Calculated properties

At the r²SCAN+rVV10 level, the TiN(100)/NbIr(101) interface shows a work of separation (WoS) of 2.99 J/m2, a minimum atom–atom distance between film and substrate of 2.24 angstrom and a contact potential difference of -1.57 eV.

According to r²SCAN+rVV10, the YCuS2(100)/SnSe(100) [Pnma] interface, coincidence cell 2 has a work of separation (WoS) of 0.369 J/m2, a minimum atom–atom distance between film and substrate of 2.69 angstrom and a dipole potential step across the interface of 0.512 eV.

According to r²SCAN+rVV10, the PtCoO2(0001)/Ta4AlC3(0001) interface, coincidence cell 2 has a work of separation (WoS) of 7.36 J/m2, a minimum atom–atom distance between film and substrate of 2.43 angstrom and a contact potential difference of 0.588 eV.

At the r²SCAN+rVV10 level, the Ho2O2Se(0001)/KH(100) interface shows a work of separation (WoS) of 0.418 J/m2, a minimum atom–atom distance between film and substrate of 2.25 angstrom and a dipole potential step across the interface of 1.48 eV.

At the r²SCAN+rVV10 level, the V2Se9(110)/CoAl2O4(100) interface shows a work of separation (WoS) of 1.29 J/m2, a minimum atom–atom distance between film and substrate of 1.90 angstrom and a dipole potential step across the interface of -0.308 eV.

According to r²SCAN+rVV10, the ScPt3(100)/TiC(100) interface has a work of separation (WoS) of 3.01 J/m2, a minimum atom–atom distance between film and substrate of 2.20 angstrom and a contact potential difference of 0.616 eV.

At the r²SCAN+rVV10 level, the Ta2Se3(10-1)/V(110) interface shows a work of separation (WoS) of 2.40 J/m2, a minimum atom–atom distance between film and substrate of 2.43 angstrom and a contact potential difference of -0.347 eV.

At the r²SCAN+rVV10 level, the YMg(100)/ZnSnAs2(100) interface (remark: this method failed a lab check: work of separation) shows a work of separation (WoS) of 2.91 J/m2.